At the scalar-relativistic r2SCAN level, the Be + Ta system (two neutral atoms in free space) (lowest electronic state identified) shows an energy spacing of the two most stable electronic configurations identified at an interatomic distance of 2 Å of 0.53 eV and an energy spacing of the two most stable electronic configurations identified at an interatomic distance of 2.2 Å of 0.46 eV.